YTe7 (Pm-3m); GGA-PBE; density 6.19 g/cm³; energy above competing phases 205 meV/atom; cohesive energy 2.90 eV/atom; states at Fermi level 0.66 per eV per atom
V4Mg6As2O21 (C2/m); r²SCAN; density 3.51 g/cm³; energy above competing phases 10 meV/atom; cohesive energy 5.39 eV/atom
Li5H4F (R3m); r²SCAN; density 0.97 g/cm³; energy above competing phases 41 meV/atom; cohesive energy 2.78 eV/atom
Ca2LiGeN3 (C2/c); r²SCAN; density 3.60 g/cm³; cohesive energy 4.26 eV/atom
CuTe2 (Pa-3); r²SCAN; density 7.24 g/cm³; energy above competing phases 48 meV/atom; cohesive energy 2.82 eV/atom; states at Fermi level 0.60 per eV per atom
Cu6S5 (R-3); r²SCAN; density 4.86 g/cm³; cohesive energy 3.51 eV/atom; states at Fermi level 0.762 per eV per atom
MoK3N3 (C2/m); r²SCAN; density 3.02 g/cm³; cohesive energy 3.71 eV/atom
Tl12NiLa4 (Im-3m); r²SCAN; density 10.97 g/cm³; energy above competing phases 41 meV/atom; cohesive energy 3.03 eV/atom; states at Fermi level 0.40 per eV per atom
weberite-type TaY3O7 (C222_1); r²SCAN; density 6.35 g/cm³; energy above competing phases -12 meV/atom; cohesive energy 7.37 eV/atom
CuY3O6 (Cmmm); r2SCAN+rVV10; density 5.23 g/cm³; energy above competing phases 52 meV/atom; cohesive energy 6.52 eV/atom
PtSiS (R3); r²SCAN; density 8.65 g/cm³; energy above competing phases 11 meV/atom; cohesive energy 5.25 eV/atom
SnTiO4 (Cmm2); r²SCAN; density 5.65 g/cm³; energy above competing phases 24 meV/atom; cohesive energy 5.79 eV/atom